Simulation summary

Formula & System & Functional & Remark & Gibbs free energy of activation ΔG‡ at 25 °C for the greatest climb from the reactants or any previously reached minimum [kJ/mol] & log10 k (Eyring, per bond, k in s⁻¹, 25 °C, 1 M preassociated etchant) \\
\hline
HF-induced splitting of Sn(OH)-OSnOH (SnO model cluster) at its Sn–O bond with H3O⁺ as co-reactant under aqueous conditions & 1 M pre-complexed etchant, +3 explicit H2O, new metal-ligand bond forms first & ωB97M-V/SMD//B3LYP-D4 & this method missed its lab check; rough, as its top isn't a saddle; the metal has fewer neighbors than in many solids, so may react far more easily than its film; the metal may hold too few waters; ωB97M-V's barriers on metals are below measured ones; forms with a further bridge, which can be much lower, were left out & 37.3 & 6.3 \\